Na3W5 in R32 was studied in PBE+rVV10L, where its electronic density of states near the Fermi level (within about 0.4 eV) equals 0.904 states/eV per atom.
Within RPBE, a neutral Nb vacancy in ZrNbC2 in R-3m (28-atom cell) is found to have an electronic density of states near the Fermi level (within about 0.4 eV) of 0.274 states/eV per atom.
Within DFT (PBE), a neutral Sn interstitial in Si2GeSn in R3m (52-atom cell) is found to have an electronic density of states near the Fermi level (within about 0.4 eV) of 0.137 states/eV per atom.
Within r2SCAN meta-GGA, HfTiSi4 in Amm2 is found to have an electronic density of states near the Fermi level (within about 0.4 eV) of 0.243 states/eV per atom.
Within r2SCAN meta-GGA, an aluminum atom occupying a lead lattice site (AlPb) (8-fold site) in shandite-type Co3Pb2S2 (dopant: Al, 25%) is found to have an electronic density of states near the Fermi level (within about 0.4 eV) of 0.389 states/eV per atom, a near-EF spin polarization of -11.88 %, a total spin magnetic moment of the cell of 4.79 μB and a highest spin moment of any atom of 1.484 μB.
Within revPBE, a carbon atom occupying a boron lattice site (C_B) (site 3 of 3) in V2B3 in Cmcm (dopant: C, 8.33%) is found to have an electronic density of states near the Fermi level (within about 0.4 eV) of 0.439 states/eV per atom.
Within DFT (PBE), a silicon atom occupying an aluminum lattice site (SiAl) (site 2 of 3) in WAl5 in P6322 (1/30 substitution) is found to have an electronic density of states near the Fermi level (within about 0.4 eV) of 0.213 states/eV per atom.
Rh in Fm-3m was studied in DFT (PBEsol), where its electronic density of states near the Fermi level (within about 0.4 eV) equals 1.367 states/eV per atom.
An oxygen atom occupying a nitrogen lattice site (ON) in Ta2NbN3 in P-6 (1/18 substitution) was studied in r2SCAN meta-GGA, where its electronic density of states near the Fermi level (within about 0.4 eV) equals 0.153 states/eV per atom.
Within DFT (PBEsol), an oxygen atom occupying a nitrogen lattice site (ON) (site 4 of 8) in Hf5Zr2NbN8 in Pm (dopant: O, 6.25%) is found to have an electronic density of states near the Fermi level (within about 0.4 eV) of 0.309 states/eV per atom.
Hf2ZrAl in Pmm2 was studied in DFT (PBEsol), where its electronic density of states near the Fermi level (within about 0.4 eV) equals 0.921 states/eV per atom and its ΔH_mix relative to HfZr (P-6m2) and HfAl (P-6m2) equals -54.13 meV atom⁻¹.
Within PBE+D3, KNa3In2Al2 in P-4m2 is found to have an electronic density of states near the Fermi level (within about 0.4 eV) of 0.217 states/eV per atom.